First-principles data

Task: estimate the PBEsol result for Mn$_{5}$Ga$_{6}$ (010) [Immm] (slab thickness = 9.2 Å).
Answer: DOS within ~0.2 eV of E$_{F}$ 0.684 states/eV per atom, spin polarization around the Fermi energy -36.51 % and largest atomic spin magnetic moment 3.761 μ_B

Q: What does SevenNet-l3i5 (machine-learned potential) give for a neutral vacancy on the Th sublattice in Na$_{2}$ThAs$_{2}$ [P-3m1] (vs. pure elements, 45 atoms/cell)?
A: The formation energy is 5.4 eV.

Task: estimate the HSE06 result for Ba$_{3}$Mg$_{4}$La [P4/mmm].
Answer: computed electronic band gap 0.0 eV

Task: estimate the HSE06 result for a neutral Co vacancy (site 1 of 3) in YCo3 [C2/m] (36-atom cell).
Answer: cell spin magnetic moment 38.06 μ_B and largest atomic spin magnetic moment 1.918 μ_B

Q: What does HSE06 give for the (11-20) surface of Nb2CuCS2 [P3m1] (6.6 Å film)?
A: The work function is 4.6 eV.

Task: estimate the optB88-vdW result for Nb$_{2}$CN [Imm2].
Answer: DOS within ~0.4 eV of E$_{F}$ 0.506 states/eV per atom

Q: What does PBEsol give for Ag6InAl [R-3]?
A: The DOS within ~0.4 eV of E$_{F}$ is 0.264 states/eV per atom.

Q: What does r²SCAN give for SrAsH (110) [P2$_{1}$/m] (slab thickness = 12.6 Å)?
A: The computed electronic band gap is 1.1 eV.

Task: estimate the HSE06 result for Mg$_{2}$Rh$_{2}$Zn [P4/mbm].
Answer: DOS within ~0.4 eV of E$_{F}$ 0.325 states/eV per atom

Q: What does LDA give for ZrCuGe$_{2}$ [P4/nmm]?
A: The DOS within ~0.4 eV of E$_{F}$ is 0.386 states/eV per atom.

Q: What does PET-OMat-S (machine-learned potential) give for Cd4ZnS4Te [I-4m2]?
A: The wavenumber of the lowest-lying optical phonon at the Brillouin zone centre (negative if imaginary) is 32.20 cm⁻¹.

Q: What does SG4 give for the (10-10) surface of LaIrSn [P-62m] (19.3 Å film)?
A: The work function is 2.7 eV.

Q: What does r2SCAN+rVV10 give for K$_{2}$CaSn$_{2}$S$_{4}$ (010) [C2/m] (slab thickness = 8.1 Å)?
A: The specific surface energy is 0.5 J/m2.

Task: estimate the HSE06 result for a P-for-N substitution (next to 6 Hf) in Hf$_{2}$Ti$_{2}$VN$_{5}$ [R-3m] (6.67% P-doped) (remark: doubtful: the cells may be in different spin or electronic states, so their differences needn't come from the stated change).
Answer: DOS within ~0.4 eV of E$_{F}$ 0.275 states/eV per atom

Task: estimate the optB88-vdW result for an atomically thin sheet of VSe$_{2}$ [P-6m2] (thickness of 3 layers).
Answer: magnetic moment per atom 0.3 μB/atom

Task: estimate the PBEsol result for ScPd2AgGa2 [P-3m1].
Answer: DOS within ~0.4 eV of E$_{F}$ 0.452 states/eV per atom

Q: What does PBEsol give for a neutral vacancy on the Ta sublattice (site 2 of 5) in Ta$_{5}$VC$_{3}$ [P3m1] (vs. pure elements, 36 atoms/cell)?
A: The formation energy is 5.4 eV.

Q: What does N12 give for Y$_{8}$Au$_{4}$MgInGa$_{2}$ [P2/m] (remark: doubtful: it includes the strain energy of another functional's geometry)?
A: The enthalpy of mixing ΔH$_{mix}$ from the R-3m end members Y$_{4}$Au$_{2}$InGa and Y$_{4}$Au$_{2}$MgGa is -1.387 meV atom⁻¹.

Task: estimate the r²SCAN result for NaAcPo$_{2}$ (10-10) [R-3m] (slab thickness = 8.3 Å).
Answer: conduction band minimum below the vacuum level 3.0 eV

Q: What does HSE06 give for PrAgPb [P6$_{3}$mc] (remark: not the ground state)?
A: The magnetic moment per atom is 0.8 μB/atom.

Q: What does r2SCAN+D3(BJ) give for an atomically thin sheet of SbSe$_{2}$ [P-3m1] (thickness of 2 layers)?
A: The DOS within ~0.2 eV of E$_{F}$ is 0.531 states/eV per atom.

Q: What does r²SCAN give for a Li-for-Ni substitution in HfNi$_{2}$Si$_{2}$ [I4/mmm] (1 of 10 replaced)?
A: The DOS within ~0.4 eV of E$_{F}$ is 0.462 states/eV per atom.

Task: estimate the r2SCAN+SOC result for CaYAgS$_{3}$ [P2$_{1}$/m].
Answer: CBM effective mass 0.54 m₀

Q: What does r2SCAN+D3(BJ)-ATM give for Ca$_{2}$AlSi (010) [Amm2] (slab thickness = 19.9 Å)?
A: The work function is 3.4 eV.